Compound & Symmetry & System & Method & Ionisation energy [eV] \\
\hline
TaMoSe4 & Cm & sheet, 1 layer & r2SCAN+SOC & 5.47 \\